Compound; Space group; Case; Functional; Remark; Result
PdGeSeS₂; C2/m, no. 12; vacant palladium site; HSE; further charges may be stable; "charge-state transition level (0/+) referenced to the VBM 0.31 eV; charge-state transition level (0/+) under the CBM 1.73 eV; charge-state transition level (-/0) referenced to the VBM 1.00 eV; charge-state transition level (-/0) under the CBM 1.05 eV; charge-state transition level (2-/-) referenced to the VBM 1.34 eV; charge-state transition level (2-/-) under the CBM 0.70 eV"
InGaZnO₄; P2/m, no. 10; complex formed by silicon at the gallium position and aluminum at the gallium position, an ordered alloy; PBE0; -; binding energy Eb (> 0 is attractive) for (Al_Ga–Si_Ga)⁺ formed from Al_Ga⁰ + Si_Ga⁺ 0.04 eV
trigonal Ge₂Sb₂Te₅; -; interchange of one Ge atom and one Sb atom, charge: 0; r2SCAN+rVV10; -; antisite pair formation energy (nearby sites) 0.06 eV
Cd₃O₂S; Cc, no. 9; manganese at the cadmium position, site 4a at 0.06 0.23 0.51; r2SCAN with HSE06 band edges; -; "charge-state transition level (2+/3+) referenced to the VBM 0.21 eV; charge-state transition level (2+/3+) under the CBM 0.94 eV; charge-state transition level (+/2+) referenced to the VBM 0.45 eV; charge-state transition level (+/2+) under the CBM 0.70 eV; charge-state transition level (0/+) referenced to the VBM 0.96 eV; charge-state transition level (0/+) under the CBM 0.18 eV"
NiFeO(PO4); Pnma; (100) surface, ending in O over FeO2P, from the bulk band edges; HSE; -; electron affinity χ 5.68 eV
Ca3Al2Si3O12; Ia-3d; Mg on Al's site, in the growth that favours it most; r2SCAN with HSE06 band edges; further charges may be stable; defect formation energy E^f for a mid-gap Fermi level -0.51 eV
BaIn₂As₂(001); P2/m, no. 10; terminated by In over As, from the bulk band edges; HSE; -; electron affinity χ 3.01 eV
Sr₂NiMoO₆; I4/m, no. 87; interchange of one Mo atom and one Ni atom, charge: 0; r2SCAN+U; -; antisite pair formation energy (nearby sites) 2.66 eV
Cu₂ZnSi₀.₁₂₅Sn₀.₈₇₅S₄; Pmn2₁, no. 31; randomly mixed alloy; r²SCAN; -; heat of formation -0.58 eV per atom
MgSO₄; Cmcm, no. 63; copper at the magnesium position; r2SCAN with HSE06 band edges; -; emission bandwidth at 300 K for hole capture by a center of charge -1 0.75 eV
LaTmO3; Pnma; Mg on Tm's site; r2SCAN with HSE06 band edges; -; emission bandwidth at 300 K for electron capture by a center of charge 0 0.62 eV
DyAgPb(101̄0); P6₃mc, no. 186; terminated by AgPb over 2 Dy; r²SCAN; -; "vertical relaxation of surface silver (negative towards the centre of the slab) -0.02 Å; vertical relaxation of surface lead (negative towards the centre of the slab) 0.15 Å"
hexagonal La2O3; P-3m1; Y on La's site next to a vacancy of O; r²SCAN; -; "charge-state transition level (+/2+) referenced to the VBM 3.19 eV; charge-state transition level (0/+) referenced to the VBM 3.53 eV; charge-state transition level (2-/0) referenced to the VBM 4.30 eV"
BaIr₂GaP(101); I4mm, no. 107; terminated by Ga over Ir; r²SCAN; -; WF 3.98 eV
SrCo2As2; I4/mmm; neutral Sr vacancy, Sr-rich; r²SCAN; -; formation energy E_f 2.82 eV
β-Si3N4; P63/m; Mg on Si's site; r2SCAN with HSE06 band edges; further charges may be stable; "zero-phonon energy for electron capture at a centre of charge -1 4.15 eV; E_rel (e⁻ capture at q = -1) 0.82 eV; average vibrational quantum for electron capture by a centre of charge -1 93 meV; lower-bound Huang-Rhys factor for capture of an electron by the defect with charge -1 8.9; classical electron capture barrier ΔEb (initial charge -1) 3.37 eV; peak photon energy emitted if electron capture by the -1 charge state is radiative 3.33 eV"
CaAuBi(111); F4̄3m, no. 216; terminated by Bi over Au and, on the other side, terminated by Ca over Au; r2SCAN+rVV10; -; "γ_avg 1.08 J/m2; mean direction-averaged surface stress (tensile positive) 0.7 N/m"
ScSn2; I41/amd; (103) surface, ending in Sn over Sn, Sn and Sc; r²SCAN; -; vertical relaxation of surface tin (negative towards the centre of the slab) -0.28 Å
HfTi₃O₈; P1̄, no. 2; fluorine at the oxygen position, site 2i at 0.42 0.63 0.65; r2SCAN with HSE06 band edges; further charges may be stable; "number of unpaired electrons in the +1 charge state 0.00; number of unpaired electrons in the 0 charge state 1"
TiCoP; Pnma, no. 62; -; r²SCAN; -; "dNN(Co–P) 2.23 Å; dNN(Ti–P) 2.51 Å"
In2Te2Se; Cc; N on Te's site, site 4a at 0.15 0.28 0.9; HSE; further charges may be stable; "charge-state transition level (-/0) referenced to the VBM 0.29 eV; charge-state transition level (-/0) under the CBM 1.40 eV"
Ag₂VO₂(AsO₄); P1̄, no. 2; hydrogen interstitial defect; r2SCAN with HSE06 band edges; -; "charge-state transition level (0/+) referenced to the VBM 2.09 eV; charge-state transition level (0/+) under the CBM 0.81 eV"
CaZrGeO5; P-1; Li on Ca's site; r2SCAN with HSE06 band edges; further charges may be stable; "number of unpaired electrons in the +2 charge state 1; number of unpaired electrons in the 0 charge state 1; number of unpaired electrons in the -1 charge state 0.00"
Bi12GeO20; I23; neutral O vacancy, site 24f at 0.01 0.37 0.25, O-rich; r²SCAN; -; "defect formation energy (no ionic relaxation) 3.61 eV; change in total magnetic moment 0.0 Bohr magnetons"